## Sr2Al3Sn (R-3m)
MACE-MPA-0 (machine-learned potential) results
remark: without LO-TO splitting
highest optical phonon frequency at Γ: 203 cm^-1

## CaCuIn2 (#63), at 1 gigapascals
PBEsol results
remark: without LO-TO splitting
highest optical phonon frequency at Γ: 194 cm^-1